{"compound": "the reaction HI* → H* + I* on Mo(110) precovered with 3.6 PF3 per nm²", "system": "1.12 nm² cell", "method": "optB88-vdW//rev-vdW-DF2", "remark": "not checked against measurements", "ΔE_rxn (species adsorbed separately) [eV]": -2.36}